Simulation summary

r²SCAN, for the best-conducting or the mean polarisation gives AlLi6Sn in P4/mmm, tetragonal an energy of the lowest plasmon for the best-conducting or the mean polarisation of 2.29 eV.